{"compound": "α-RhBi4", "method": "r2SCAN+rVV10", "formation energy from the elements [eV per atom]": -0.14}
{"compound": "ZrTiMn3Ni intermetallic", "space_group": "No. 160", "method": "r²SCAN", "formation energy from the elements [eV per atom]": -0.24}
{"compound": "Ca3RhBi3 intermetallic", "space_group": "No. 164", "method": "r²SCAN", "formation energy from the elements [eV per atom]": -0.76}
{"compound": "tungsten silicide (W4Si3)", "space_group": "No. 140", "method": "r²SCAN", "formation energy from the elements [eV per atom]": 0.07}